Calculated properties

gaseous MnBr(CO), name: bromo(carbonyl)manganese; G0W0@ωB97X-D3(BJ)//ωB97X-D3(BJ) (remark: not checked against measurements); ionization energy of occupied level 13, counted from the highest, degenerate levels grouped: 16.0 eV; ionization energy of occupied level 14, counted from the highest, degenerate levels grouped: 16.0 eV; ionization energy of occupied level 15, counted from the highest, degenerate levels grouped: 16.2 eV; ionization energy of occupied level 16, counted from the highest, degenerate levels grouped: 19.3 eV; ionization energy of occupied level 17, counted from the highest, degenerate levels grouped: 22.9 eV; ionization energy of occupied level 18, counted from the highest, degenerate levels grouped: 34.9 eV
gaseous MoCp2(OH), name: bis(cyclopentadienyl)(hydroxo)molybdenum; G0W0@ωB97X-D3(BJ)//ωB97X-D3(BJ) (remark: not checked against measurements); ionization energy of occupied level 13, counted from the highest, degenerate levels grouped: 13.3 eV; ionization energy of occupied level 14, counted from the highest, degenerate levels grouped: 13.8 eV; ionization energy of occupied level 15, counted from the highest, degenerate levels grouped: 14.1 eV; ionization energy of occupied level 16, counted from the highest, degenerate levels grouped: 14.4 eV; ionization energy of occupied level 17, counted from the highest, degenerate levels grouped: 17.6 eV; ionization energy of occupied level 18, counted from the highest, degenerate levels grouped: 18.0 eV